Computed values

rhombohedral barium metatitanate (-0.8% uniaxial strain parallel to [0001]) was studied in revPBE, where its calculated E_gap equals 2.34 eV. In the lab, unstrained BaTiO3 (tetragonal, P4mm) shows a band gap of 3.2 eV (approximate).
Within PBEsol, rhombohedral Cr₄S₃Se₃ in R3 (remark: doubtful: the gap is so narrow that the bands may be inverted) is found to have a CBM effective mass of 0.28 m₀.
Within LAK, Li2BiNbO6 in P4/m is found to have a calculated smallest direct gap of 0.632 eV.
15R-zinc monosulfide in R3m was studied in PBEsol, where its a-axis lattice constant equals 3.787 Å, its c-axis length equals 46.47 Å, its density equals 4.205 g cm⁻³, its mean NN distance equals 2.320 Å and its minimum distance from Zn to any other atom equals 2.319 Å. In the lab, it shows a = 3.82, c = 46.8 Å (15R, hexagonal axes). In the lab, ZnS (wurtzite, P63mc) shows a density of 4.102 g/cm³.
GaBSb2 in P3m1 was studied in SevenNet-0 (machine-learned potential), where its formation energy equals 0.26 eV per atom.
Within r2SCAN, triclinic Co₂FeVO₆ in P1̄ is found to have a magnetic moment of 0.00 μB/atom.
Within TPSS, NbWO5 in I4mm (at 8 GPa) is found to have a D(E) averaged from about 0.2 eV below to about 0.2 eV above EF of 0.257 states/eV per atom.
monoclinic Li₂CoRhO₄ in C2/m ((100) biaxial strain, ε = -1.5%) was studied in PET-OMat-S (machine-learned potential), where its V/N equals 8.7 A^3/atom.